Computed values

[LDA] O-deficient, Ca-doped monoclinic HfO₂ (P21/c), 3.12% of cation sites holding Ca and 1.56% of O sites empty for charge neutrality, in-plane lattice fixed to the polar phase's (111) plane at -2% biaxial strain, most stable orientation of this phase, one Hf₃₁CaO₆₃ special quasirandom structure (remark: not checked against measurements; the monoclinic phase is strongly distorted): mean static dielectric constant at fixed strain = 20.5, clamped out-of-plane static permittivity, long axis ≈55° and twofold axis ≈55° from the film normal, normal within its acute angle = 19.9, mean electronic dielectric constant = 4.92, lowest principal static dielectric constant at constant strain = 15.6, ε_2^S (static, ε_1^S ≤ ε_2^S ≤ ε_3^S, principal values) = 19.8, maximum principal value of the clamped static dielectric tensor (constant strain) = 26.1
[r2SCAN+rVV10] polar orthorhombic (Pca21) HfO₂ with Ce on 12.5% of the cation sites, (001) film, equibiaxial strain +2%, one SQS realization, cell contents Hf₂₈Ce₄O₆₄ (remark: not checked against measurements): mean static dielectric constant at fixed strain = 26.1, film k value (static, out-of-plane, fixed strain) = 27.0, mean electronic dielectric constant = 5.03, ε_11^S (static, a = long axis) = 22.2, constant-strain static dielectric constant, b-axis component = 29.0, κ along the polar axis c (static, fixed strain) = 27.0
[PBEsol] monoclinic (P21/c) ZrO2, clamped to the polar phase's (011) plane at -3% biaxial strain, in its own lowest orientation (remark: not checked against measurements): mean static dielectric constant at fixed strain = 21.5, static permittivity normal to the film (at fixed strain, with its long axis at about 45° to the film's normal, its twofold axis in the film's plane and the normal within its acute angle) = 20.2, mean electronic dielectric constant = 5.28, lowest principal static dielectric constant at constant strain = 17.6, ε_2^S (static, ε_1^S ≤ ε_2^S ≤ ε_3^S, principal values) = 21.5, maximum principal value of the clamped static dielectric tensor (constant strain) = 25.5
[PBEsol] polar orthorhombic (space group No. 29) Hf₀.₅Zr₀.₅O₂ co-substituted with Al (6.25% of cation sites) and Ge (3.12% of cation sites) plus compensating O-site vacancies (1.56% of O sites), σ = 0, single SQS configuration, Zr₁₅Hf₁₄Al₂GeO₆₃: mean static dielectric constant at fixed strain = 28.2, ε_11^S (static, a = long axis) = 21.0, constant-strain static dielectric constant, b-axis component = 28.2, κ along the polar axis c (static, fixed strain) = 35.4
[r2SCAN+rVV10] Ce-doped t-ZrO₂ (P42/nmc, 6.25% Ce on cation sites), in-plane lattice fixed to the polar phase's (111) plane at -1% biaxial strain, most stable orientation of this phase, one Zr₃₀Ce₂O₆₄ special quasirandom structure (remark: this method missed its lab check): mean static dielectric constant at fixed strain = 48.0, static permittivity normal to the film at fixed strain, with its fourfold axis at about 55° to the film's normal = 59.8, lowest principal static dielectric constant at constant strain = 19.5, ε_2^S (static, ε_1^S ≤ ε_2^S ≤ ε_3^S, principal values) = 46.6, maximum principal value of the clamped static dielectric tensor (constant strain) = 78.0
[r2SCAN] polar Pca2₁ phase of Hf₀.₅Zr₀.₅O₂ with 6.25 cat.% Ga and compensating vacancies on 1.56% of O sites, (001) film, equibiaxial strain 0%, one SQS realization, cell contents Hf₁₅Zr₁₅Ga₂O₆₃ (remark: not checked against measurements): mean static dielectric constant at fixed strain = 25.2, film k value (static, out-of-plane, fixed strain) = 28.7, mean electronic dielectric constant = 4.81, ε_11^S (static, a = long axis) = 20.6, constant-strain static dielectric constant, b-axis component = 26.3, κ along the polar axis c (static, fixed strain) = 28.7
[PBEsol] O-deficient, Ca-doped monoclinic Hf₀.₅Zr₀.₅O₂ (P21/c), 3.12% of cation sites holding Ca and 1.56% of O sites empty for charge neutrality, σ = 0, single SQS configuration, Zr₁₆Hf₁₅CaO₆₃: mean static dielectric constant at fixed strain = 19.2, lowest principal static dielectric constant at constant strain = 16.0, ε_2^S (static, ε_1^S ≤ ε_2^S ≤ ε_3^S, principal values) = 20.1, maximum principal value of the clamped static dielectric tensor (constant strain) = 21.6
[PBEsol] tetragonal (P42/nmc) ZrO2 with Sc on 3.12% of the cation sites and Cl on 1.56% of the anion sites, stress-free, one quasi-random Zr31ScO63Cl cell (remark: the same calculation in r2SCAN+rVV10 missed its lab check; functionals disagree widely): mean static dielectric constant at fixed strain = 77.3, lowest principal static dielectric constant at constant strain = 19.4, ε_2^S (static, ε_1^S ≤ ε_2^S ≤ ε_3^S, principal values) = 94.1, maximum principal value of the clamped static dielectric tensor (constant strain) = 118.2
[LDA] tetragonal (P42/nmc) HfO2 with Mn on 3.12% of the cation sites and compensating vacancies on 1.56% of the O sites, stress-free, one quasi-random Hf31MnO63 cell (remark: the same calculation in r2SCAN+rVV10 missed its lab check; the cell is held, and may deform if free; linear only in small fields; functionals disagree widely): mean static dielectric constant at fixed strain = 58.0, lowest principal static dielectric constant at constant strain = 19.2, ε_2^S (static, ε_1^S ≤ ε_2^S ≤ ε_3^S, principal values) = 74.1, maximum principal value of the clamped static dielectric tensor (constant strain) = 80.6
[PBEsol] tetragonal HfO₂:La,Nb (P42/nmc, 12.5% La and 12.5% Nb relative to all cations), σ = 0, single SQS configuration, Hf₂₄La₄Nb₄O₆₄ (remark: the same calculation in r2SCAN+rVV10 missed its lab check; the tetragonal cell is distorted, and is tetragonal only on average): mean static dielectric constant at fixed strain = 42.3, lowest principal static dielectric constant at constant strain = 26.9, ε_2^S (static, ε_1^S ≤ ε_2^S ≤ ε_3^S, principal values) = 45.8, maximum principal value of the clamped static dielectric tensor (constant strain) = 54.3
[LDA] ZrO₂:Al,V (9.38 and 9.38 cat%, respectively) in the monoclinic P21/c phase, σ = 0, single SQS configuration, Zr₂₆Al₃V₃O₆₄: mean static dielectric constant at fixed strain = 21.5, lowest principal static dielectric constant at constant strain = 16.9, ε_2^S (static, ε_1^S ≤ ε_2^S ≤ ε_3^S, principal values) = 22.9, maximum principal value of the clamped static dielectric tensor (constant strain) = 24.6
[r2SCAN+rVV10] Ce-doped t-Hf₀.₅Zr₀.₅O₂ (P42/nmc, 12.5% Ce on cation sites), in-plane lattice fixed to the polar phase's (001) plane at 0% biaxial strain, most stable orientation of this phase, one Hf₁₄Zr₁₄Ce₄O₆₄ special quasirandom structure (remark: this method missed its lab check): mean static dielectric constant at fixed strain = 69.6, static permittivity normal to the film at fixed strain, with its fourfold axis in the film's plane = 97.1, lowest principal static dielectric constant at constant strain = 20.3, ε_2^S (static, ε_1^S ≤ ε_2^S ≤ ε_3^S, principal values) = 82.6, maximum principal value of the clamped static dielectric tensor (constant strain) = 106.0
[PBEsol] anatase TiO₂/ZrO₂ (001) superlattice, 3 and 1 cation planes in turn, stress-free, space group C2, the ideal anatase cell's axes a ≤ b, single domain at 0 K and fixed strain (remark: the same calculation in r2SCAN+rVV10 missed its lab check; the cell is polar, so this may be a frozen ferroelectric's response): mean static dielectric constant ε_0 = 50.5, static k value (out of plane) = 25.1, total (electronic + ionic) dielectric constant along a = 63.2, zero-frequency dielectric constant for E ∥ b = 63.2, c-axis static dielectric constant = 25.2
[LDA] monoclinic (P21/c) HfO2 with Gd on 3.12% of the cation sites, Sc on 3.12% of the cation sites and compensating vacancies on 1.56% of the O sites, stress-free, one quasi-random Hf30GdScO63 cell: mean static dielectric constant at fixed strain = 17.3, lowest principal static dielectric constant at constant strain = 14.4, ε_2^S (static, ε_1^S ≤ ε_2^S ≤ ε_3^S, principal values) = 17.9, maximum principal value of the clamped static dielectric tensor (constant strain) = 19.6
[PBEsol] ZrO₂ in the tetragonal P42/nmc structure with Gd replacing 6.25% of the cations and F replacing 3.12% of the anions, σ = 0, single SQS configuration, Zr₃₀Gd₂O₆₂F₂ (remark: the same calculation in r2SCAN+rVV10 missed its lab check): mean static dielectric constant at fixed strain = 47.6, lowest principal static dielectric constant at constant strain = 20.9, ε_2^S (static, ε_1^S ≤ ε_2^S ≤ ε_3^S, principal values) = 59.4, maximum principal value of the clamped static dielectric tensor (constant strain) = 62.6
[LDA] monoclinic (P21/c) ZrO2 with Ce on 9.38% of the cation sites, stress-free, one quasi-random Zr29Ce3O64 cell: mean static dielectric constant at fixed strain = 20.7, lowest principal static dielectric constant at constant strain = 17.3, ε_2^S (static, ε_1^S ≤ ε_2^S ≤ ε_3^S, principal values) = 21.4, maximum principal value of the clamped static dielectric tensor (constant strain) = 23.4
[LDA] RP Sr₂ZrO₄, monodomain epitaxial (001) film, misfit strain 0%, P42/ncm symmetry, a ≤ b in the ideal RP setting, at 0 K and constant strain (remark: not checked against measurements): mean static dielectric constant ε_0 = 21.5, static out-of-plane permittivity = 14.6, total (electronic + ionic) dielectric constant along a = 25.0, zero-frequency dielectric constant for E ∥ b = 25.0, c-axis static dielectric constant = 14.6
[HSE06] tetragonal (P42/nmc) HfO2 with Al on 12.5% of the cation sites, Ti on 6.25% of the cation sites and compensating vacancies on 3.12% of the O sites, stress-free, one quasi-random Hf26Al4Ti2O62 cell (remark: the same calculation in r2SCAN+rVV10 missed its lab check; the tetragonal cell is distorted, and is tetragonal only on average): mean static dielectric constant at fixed strain = 26.6, lowest principal static dielectric constant at constant strain = 19.1, ε_2^S (static, ε_1^S ≤ ε_2^S ≤ ε_3^S, principal values) = 27.7, maximum principal value of the clamped static dielectric tensor (constant strain) = 33.1
[r2SCAN] tetragonal (P42/nmc) Hf0.5Zr0.5O2 with In on 12.5% of the cation sites and Nb on 12.5% of the cation sites, stress-free, one quasi-random Hf12Zr12In4Nb4O64 cell (remark: the same calculation in r2SCAN+rVV10 missed its lab check; the tetragonal cell is distorted, and is tetragonal only on average; the cell is held, and may deform if free; linear only in small fields; functionals disagree widely): mean static dielectric constant at fixed strain = 63.9, lowest principal static dielectric constant at constant strain = 18.5, ε_2^S (static, ε_1^S ≤ ε_2^S ≤ ε_3^S, principal values) = 70.1, maximum principal value of the clamped static dielectric tensor (constant strain) = 103.1
[LDA] H-doped perovskite SrTiO₃ (2 interstitial H, 1 Sr-site vacancy in 8 formula units), most favorable arrangement found, cell and ions relaxed, space group Pm, pseudo-cubic axes with a ≤ b ≤ c, monodomain fixed-strain response at 0 K (remark: the same calculation in r2SCAN+rVV10 missed its lab check; the cell is polar, so this may be a frozen ferroelectric's response; omits the quantum motion that keeps real SrTiO3 non-polar): mean static dielectric constant ε_0 = 99.4, total (electronic + ionic) dielectric constant along a = 141, zero-frequency dielectric constant for E ∥ b = 114, c-axis static dielectric constant = 43.6
[PBEsol] polar orthorhombic Pca2_1 phase of HfO₂ with 12.5% of its cations replaced by La clustered on neighbouring sites and 3.12% of its O sites vacant for charge compensation, Hf₂₈La₄O₆₂ cell at its equilibrium lattice parameters (remark: the polar phase is strongly distorted): mean static dielectric constant at fixed strain = 29.4, ε_11^S (static, a = long axis) = 23.3, constant-strain static dielectric constant, b-axis component = 33.4, κ along the polar axis c (static, fixed strain) = 31.5
[PBEsol] polar Pca2₁ phase of Hf₀.₅Zr₀.₅O₂ with 12.5 cat.% Y and compensating vacancies on 3.12% of O sites, (001) film, equibiaxial strain -2%, one SQS realization, cell contents Hf₁₄Zr₁₄Y₄O₆₂ (remark: not checked against measurements): mean static dielectric constant at fixed strain = 24.8, film k value (static, out-of-plane, fixed strain) = 29.5, mean electronic dielectric constant = 5.15, ε_11^S (static, a = long axis) = 20.8, constant-strain static dielectric constant, b-axis component = 24.1, κ along the polar axis c (static, fixed strain) = 29.5
[PBEsol] polar orthorhombic (space group No. 29) ZrO₂ co-substituted with Gd (3.12% of cation sites) and Ga (3.12% of cation sites) plus compensating O-site vacancies (1.56% of O sites), σ = 0, single SQS configuration, Zr₃₀GdGaO₆₃: mean static dielectric constant at fixed strain = 27.8, ε_11^S (static, a = long axis) = 22.9, constant-strain static dielectric constant, b-axis component = 28.9, κ along the polar axis c (static, fixed strain) = 31.6
[HSE06] t-HfO₂ (space group P42/nmc) with 50% Zr placed in adjacent cation planes in turn, the planes perpendicular to c of the polar phase, Hf₁₆Zr₁₆O₆₄ cell at its equilibrium lattice parameters (remark: the same calculation in r2SCAN+rVV10 missed its lab check; functionals disagree widely): mean static dielectric constant at fixed strain = 63.2, lowest principal static dielectric constant at constant strain = 17.7, ε_2^S (static, ε_1^S ≤ ε_2^S ≤ ε_3^S, principal values) = 84.9, maximum principal value of the clamped static dielectric tensor (constant strain) = 86.9